First-principles data

At the DFT (r2SCAN) level, a Ba₄PdSb₂(0 0 1) slab in I4̄2d shows a surface energy σ of 0.51 J m⁻².